Simulation summary

We ran DFT-r2SCAN on PbCdSn₂TeSe₃ (Fmmm, No. 69) and found that its formation energy per atom is -0.47 eV atom⁻¹.
We ran DFT-HSE06 on CuCoSe₂ (P4̄m2, No. 115) (remark: not the ground state; doubtful: it includes the strain energy of another functional's geometry) and found that its formation energy per atom is -0.27 eV atom⁻¹.
When Nb₄ZrC₄ (I4/m, No. 87) is calculated with DFT-PBEsol, the formation energy per atom is -0.72 eV atom⁻¹.
We ran DFT-PBEsol on In₃Ga₃P₂Sb₃As (P1, No. 1) and found that its formation energy per atom is -0.13 eV atom⁻¹.